Calculated properties

AlMe3 adsorbed on amorphous HfO2 with 6.7 OH per nm², coverage 0.84 × 10¹⁴ cm⁻², molecular state
functional: r2SCAN+rVV10
remark: one small patch, and a learned potential made the glass; a bond of the surface opens
shortest bond from adsorbate C to surface Hf: 2.71 Å
shortest bond from adsorbate Al to surface O: 1.81 Å
largest change in Al-C bond length on adsorption: 0.113 Å